Computed values

r²SCAN+rVV10 and r²SCAN predicts that silver scandium gallium selenide (Ag2ScGaSe4) in I-4, #82 has a frequency of the strongest IR mode of 274 cm^-1, an I$_{IR}$ of the strongest band of 577 km/mol, a sum of infrared (IR) band intensities of 1614 km/mol and a max. polar LO freq. of 308 cm^-1.